First-principles data

| crystal | symmetry | case | functional | remark | result |
|---|---|---|---|---|---|
| AlB3N4 | P-43m | +4.5% uniaxial strain along [111] | DFT-PBE | - | volume 7.3 Å³ per atom |
| Sc6NiTe2 | P-62m | -0.8% uniaxial strain along [11-20] | LAK | - | density of states within about 0.2 eV of the Fermi level 1.006 states/eV per atom |
| Na2Nb4O11 | C2/m | - | r²SCAN+rVV10 | - | energy of formation -2.79 eV per atom |
| CuGaSeTe | I2_12_12_1, no. 24 | (001) plane strained biaxially by +1% | DFT (LDA) | - | lattice constant a 5.774 Å; lattice constant b 5.784 Å; lattice constant c 11.25 Å; density 6.007 g/cm³; mean distance to the nearest neighbour 2.432 Å; shortest distance from Se to its first shell of neighbours 2.384 Å |
| ScAlBi2 | R3m, no. 160 | - | DFT-PBE | - | mean electron mass 0.05 electron masses |
| InB6Sb7 | R3m, no. 160 | - | PET-OMat-S (machine-learned potential) | - | lowest optical phonon at the zone centre (negative if imaginary) 22.51 cm⁻¹ |
| Ti2TaW3 | P3m1 | +1.6% biaxial strain in the (0001) plane | DFT (r2SCAN) | - | lattice constant a 4.581 Å; lattice constant c 5.501 Å; density 13.76 g/cm³; mean distance to the nearest neighbour 2.737 Å; shortest distance from Ta to its first shell of neighbours 2.747 Å; longest distance from Ta to its first shell of neighbours 3.286 Å |
| BaSr2Cr6O12 | P-6, no. 174 | - | DFT (r2SCAN) | - | net moment 0.86 μB per atom |
| As2PI | P3m1, no. 156 | - | DFT (LDA) | doubtful: it includes the strain energy of another functional's geometry | energy of formation -0.04 eV per atom |
| ZrNbC2 | R-3m, no. 166 | - | DFT-PBE | - | density of states at the Fermi level 0.333 states/eV per atom; mean Fermi velocity 6.705 10⁵ m/s |
| InPNi2O6 | R3, no. 146 | - | DFT-PBEsol | - | largest spin moment on one atom 1.394 μB; hole mass (harmonic mean over directions) 2.909 m_e |
| RhPt2 | P-3m1, no. 164 | - | DFT (r2SCAN) | - | calculated band gap 0.00 eV |
| SnO | - | two-dimensional crystal | DFT-PBE | - | electron affinity 2.34 eV |
| La2ScFeO6 | R-3, no. 148 | - | mBJ | doubtful | hole mass (harmonic mean over directions) 1.220 m_e |
| TiVSe2Te2 | - | sheet | DFT (LDA) | doubtful | work function 4.80 eV |
| Ag2NiSn | Pmm2 | +4.5% biaxial strain in the (001) plane | DFT (r2SCAN) | - | density of states within about 0.2 eV of the Fermi level 0.451 states/eV per atom |
| Mg2SSe | P-4m2 | - | GW (G0W0 from PBE) | - | calculated smallest direct gap 4.275 eV |
| Fe2Co3Pt7Ni2 | P4mm, no. 99 | - | EAM (force field) | - | elastic constant C44 91.20 GPa; Poisson's ratio (Hill average) 0.375; longitudinal speed of sound in a polycrystal 4.291 km/s; transverse speed of sound in a polycrystal 1.918 km/s; elastic Debye temperature 275.6 K |
| HgBaBi | P-6m2, no. 187 | - | DFT-PBE | - | density of states within about 0.2 eV of the Fermi level 0.903 states/eV per atom; mean Fermi velocity 3.582 10⁵ m/s |
| CoPtNi6 | P4/mmm | - | DFT (r2SCAN) | - | net moment 0.84 μB per atom |
| Sb2Te3 | - | two-dimensional crystal, biaxially strained in plane by -3% | PBE+D3(BJ) | - | energy relative to the unstrained cell 15.02 meV/atom; mean in-plane stress, positive in tension -2.704 N/m |
| MgCu2-type SrPt2 | - | - | PET-MAD-S 1.6 (machine-learned potential) | - | volume 20.0 Å³ per atom |
| CuSnO2 | - | two-dimensional crystal, +0.8% in-plane uniaxial strain perpendicular to the shortest lattice vector | PET-OMAD-S (machine-learned potential) | - | energy relative to the unstrained cell 0.387 meV/atom; uniaxial stress, positive in tension 0.419 N/m |
| Co2NiCu | I4/mmm, no. 139 | - | DFT-PBEsol | - | volume 10.6 Å³ per atom |